The (11-20) surface of Fe2CoNi [R3m] (6.2 Å film) was studied in LDA, where its largest on-site spin moment equals 3.045 μ_B.
Within BLYP, SnSi4CGe4 [I-4m2] is found to have a DOS near EF (about ±0.4 eV) of 0.157 states/eV per atom.
CaCu2Bi2O4Se2 [I4/mmm] was studied in r2SCAN+D3(BJ), where its lattice parameter a equals 3.837 Å and its unit-cell edge length c equals 25.67 Å.
In7GaSe8 [Cm] was studied in r2SCAN+D3(BJ), where its lattice parameter a equals 13.82 Å, its b-axis length equals 7.978 Å, its unit-cell edge length c equals 8.703 Å, its density equals 5.403 g/cm³, its mean nearest-neighbour distance equals 2.594 Å and its interaxial angle β in the conventional cell equals 105.4 °.